formula	space group	functional	room-temperature resistivity [μΩ cm]
TaW2Ti2 intermetallic	I4/mmm	GGA-PBEsol	38